{"formula": "triclinic Ag1 Au1 F6 H1", "sg": "P1, #1", "xc": "DFT (r2SCAN)", "magnetization M [Bohr magnetons per atom]": 0.00}
{"formula": "tetragonal Cl2 F4 K1 Ta1", "sg": "P4_2/mcm, #132", "xc": "DFT (r2SCAN)", "in-plane (ab) electron effective mass [mₑ]": 11, "effective mass of electrons along the crystallographic c axis [mₑ]": 27}
{"formula": "trigonal Ag3 Se3 Y1", "sg": "P-31m, #162", "xc": "r2SCAN shifted to the HSE06 gap", "ordinary refractive index at 589 nm": 3.05, "index of refraction for c-polarized light (589 nm)": 3.38}
{"formula": "K7BaY2B15O30", "sg": "R32", "xc": "DFT (r2SCAN)", "ΔE(VB1–VB2) [eV]": 0.00}
{"formula": "monoclinic Ac1 Cl1 H2 O2", "sg": "P2_1/m, #11", "xc": "r2SCAN shifted to the HSE06 gap", "RI (589 nm, ⊥ bc plane)": 1.78, "RI at 589 nm (along b)": 1.79, "index of refraction for c-polarized light (589 nm)": 1.80}
{"formula": "hexagonal Cu4 P2 Zr3", "sg": "P-62m, #189", "xc": "DFT (r2SCAN)", "E_form [eV atom⁻¹]": -0.74}
{"formula": "tetragonal As1 In2 P1", "sg": "I-42d, #122", "xc": "r2SCAN+rVV10 shifted to the HSE06 gap", "refractive index in the long-wavelength limit": 3.21, "high-frequency relative permittivity": 10.3, "real refractive index (589 nm)": 3.60, "zero-frequency electronic birefringence Δn(0)": 0.001, "birefringence at 589 nm": 0.000, "direct absorption edge (α = 1 μm⁻¹) [eV]": 0.97}
{"formula": "hexagonal Al1 Pd1 Pt1 Y1", "sg": "P-6m2, #187", "xc": "DFT (r2SCAN)", "density of states at the Fermi level with spin-orbit coupling [per eV per atom]": 0.51}
{"formula": "hexagonal Au3 Ba2 Ga6", "sg": "P-62m, #189", "xc": "DFT (r2SCAN)", "E_form [eV atom⁻¹]": -0.51}
{"formula": "La6Al2SiS14", "sg": "P3", "xc": "DFT (r2SCAN)", "ΔE(VB1–VB2) [eV]": 0.05}
{"formula": "monoclinic Ce1 Li3 Sc2 Te6", "sg": "C2/m, #12", "xc": "r2SCAN+rVV10", "energy above the hull (EAH) [meV atom⁻¹]": 28, "cohesive energy of the solid [eV atom⁻¹]": 4.13, "volumetric mass density [g/cm3]": 5.13, "heat of formation with spin-orbit effects included [eV atom⁻¹]": -1.404}
{"formula": "FrNiGaF6", "sg": "Imma", "xc": "r2SCAN+U", "m_e* along b [mₑ]": 0.50, "effective mass of electrons along the crystallographic c axis [mₑ]": 0.53, "a-axis electron effective mass [mₑ]": 0.60}
{"formula": "orthorhombic YP5O14", "xc": "DFT (r2SCAN)", "G [GPa]": 36.2, "Young's modulus (Y) [GPa]": 93.0, "negative ratio of transverse to axial strain": 0.29, "volumetric mass density [g/cm3]": 3.11, "bulk modulus [GPa]": 68.7, "universal elastic anisotropy (A_U)": 0.59}
{"formula": "monoclinic C13H14Br2Ti", "sg": "C2/c, #15", "xc": "r2SCAN+rVV10", "ratio of bulk to shear moduli (K/G)": 2.35, "speed of sound (longitudinal) [km s⁻¹]": 3.02, "transverse elastic wave velocity v_t [km s⁻¹]": 1.57, "v_m [km s⁻¹]": 1.76, "Debye temperature (Θ_D) [K]": 240, "glass limit of κ_lat [W/m·K]": 0.72}
{"formula": "triclinic C6H6LaNO8S", "sg": "P-1, #2", "xc": "r2SCAN+rVV10", "N-site V_zz [×10²¹ V/m²]": 4.13, "η of the EFG at N": 0.05, "magnitude of the N quadrupole coupling constant [MHz]": 2.04, "highest ν_NQR(N) [MHz]": 1.56, "La-site V_zz [×10²¹ V/m²]": -7.24, "η of the EFG at La": 0.22}
{"formula": "trigonal Ag1 Br6 Li1 Pu1", "sg": "P-31c, #163", "xc": "r2SCAN+U", "unsigned on-site spin magnetic moment (Pu, w/ SOC) [μB]": 3.86, "net spin magnetic moment including spin–orbit interaction [μB per formula unit]": 3.87}